First-principles data

According to PET-OMat-S (machine-learned potential), TaNb (space group Pmm2) has a K_0 of 176 GPa.
At the r2SCAN level, the Al-Mo-Ru compound Al₃MoRu₂ (space group P4/mmm) shows a K_0 of 205 GPa.
At the r2SCAN level, Cs₃Rb₂CuSbAs (space group R3m) shows a direction-averaged hole mass m_h (harmonic mean) of 1.179 m0.
At the LDA level, the magnesium zinc selenide MgZnSe₂ (space group P-6m2) shows a volume of 22.3 Å³/atom.
According to MACE-MPA-0 (machine-learned potential), the Fe-Co-Al compound Fe₄CoAl₂ (space group R-3m) (at 2 GPa) has a volume of 11.8 Å³/atom.
At the BEEF-vdW level, Hg₇S₂Te₅ (space group R3m) (at 2 GPa) shows a volume of 33.4 Å³/atom.
At the HSE06+D3 level, C₄H₉PO₄Se (space group Pc) (at 4 GPa) shows a density ρ of 2.274 g/cm3, an average nearest-neighbor distance ⟨d_NN⟩ of 1.247 Å, a min. Se–1NN distance of 1.904 Å, a maximum first-shell Se–neighbour separation r_max of 1.928 Å and a relative volume variation of -21.43 %.
According to PET-MAD-S 1.6 (machine-learned potential), Y8C2BiPb3 (space group Amm2) (-0.8% biaxial strain in the (001) plane) has a volume of 26.3 Å³/atom.
At the HSE06+D3 level, BeSe (space group P-3m1) shows an electron band mass of 0.45 m0.
At the BEEF-vdW level, Ga2TeSe (space group P-3m1) shows an electron band mass of 0.12 m0.
According to r2SCAN, the hafnium tantalum nitride HfTa₂N (space group P4/nmm) has a volume of 15.1 Å³/atom.
At the r2SCAN+SOC level, the yttrium scandium germanide YSc₂Ge₄ (space group Immm) shows a mean density of states in a window of roughly ±0.2 eV centred on E_F of 0.340 states/eV per atom.
According to HSE06, Ba2NiPtO6 (space group P3m1) has a theoretical min. direct gap of 2.451 eV.
According to PBEsol, the hafnium silver silicide HfAgSi₂ (space group P4/nmm) has a lowest zone-centre optic mode frequency (negative when imaginary) of 68.19 cm^-1.
At the r2SCAN level, InGa₃P₂Sb₂ (space group Cc) shows a density ρ of 5.066 g/cm3, an average nearest-neighbor distance ⟨d_NN⟩ of 2.478 Å, a lattice constant a of 14.43 Å, a unit-cell edge length b of 8.363 Å, a unit-cell edge length c of 8.358 Å and an angle β between the conventional lattice vectors a and c of 125.1 °.
At the HSE06 level, KNCO (space group R3m) shows an electron band mass of 0.67 m0.
At the LDA level, Ga₅Al₂As₃Sb₄ (space group R3m) (lattice parameters set to Ga₅Al₂P₃Sb₄ values) shows a theoretical electronic band gap of 0.00 eV.
According to HSE12s, MgAlInSiO6 (space group R3) has a theoretical min. direct gap of 5.973 eV and a direction-averaged hole mass m_h (harmonic mean) of 2.026 m0.
At the SOGGA level, Pb₄Zn₂Se₃Te₃ (space group C2/m) (at 4.5 GPa) shows a theoretical electronic band gap of 0.00 eV.
According to r2SCAN+rVV10, Ge₂SSe₃ (space group Cm) has a direction-averaged hole mass m_h (harmonic mean) of 1.547 m0.
According to HSE06+D3, CH₄N₂Te (space group P2₁2₁2) (at 0.5 GPa) has a theoretical min. direct gap of 2.929 eV and a direction-averaged hole mass m_h (harmonic mean) of 0.846 m0.
At the PET-MAD-S 1.6 (machine-learned potential) level, the beryllium magnesium sulfide BeMg₃S₄ (space group P-43m) (remark: without LO-TO splitting) shows a highest phonon wavenumber at q = 0 (without LO–TO splitting) of 482 cm^-1.
At the PBEsol level, PuSb (space group Fm-3m) (+1.5% biaxial strain in the (001) plane) shows a theoretical electronic band gap of 0.00 eV.
According to optB86b-vdW, Be₂Si₂P₃As (space group C2) has a theoretical electronic band gap of 1.01 eV.
At the PBEsol level, GdAgOTe (space group P4/nmm) (remark: without LO-TO splitting) shows a highest phonon wavenumber at q = 0 (without LO–TO splitting) of 442 cm^-1.
According to LDA, 1T-tantalum disulphide (uniaxial strain ∥ [11-20]: -1.5%) has a mean density of states in a window of roughly ±0.2 eV centred on E_F of 0.468 states/eV per atom and a Fermi-surface average of v_F of 5.639 10⁵ m/s.
At the r2SCAN level, Mg3BN3 (space group P4/mmm) (+1% biaxial strain in the (001) plane) shows an optical absorption threshold at 10 per micron of 3.800 eV, an optical reflectance for 589 nm light of 14.04 %, a refractive index at 589 nm of 2.186, an extinction coefficient κ (λ = 589 nm) of 0.145, a refractive index at 193 nm of 2.316 and an extinction coefficient κ (λ = 193 nm) of 0.800.
According to PBEsol, B19 WIr (space group Pmma) (+2.25% shear strain between [001] and [100]) has a mean density of states in a window of roughly ±0.2 eV centred on E_F of 0.611 states/eV per atom, a Fermi-surface average of v_F of 5.511 10⁵ m/s, an energy relative to the unstrained structure of 4.335 meV/atom and a shear stress of 4.190 GPa.
At the PBEsol level, SrCuO₆I (space group P312) shows a mean density of states in a window of roughly ±0.4 eV centred on E_F of 0.555 states/eV per atom.
At the r2SCAN level, Cu₂ZnSnSSe₃ (space group P1) (uniaxial strain ∥ [001]: -1%) shows an energy relative to the unstrained structure of 0.546 meV/atom and a uniaxial normal stress (compression negative) of -0.762 GPa.
According to v2-sregTM, HfV2Te4 (space group C2/m) (remark: not the ground state) has a theoretical electronic band gap of 0.00 eV.
At the r2SCAN+rVV10 level, NiSi2P3 (space group Cm) (Cm order) (remark: doubtful: it includes the strain energy of another functional's geometry) shows a configurational energy (Imm2 ordering taken as zero) of 54.27 meV/atom.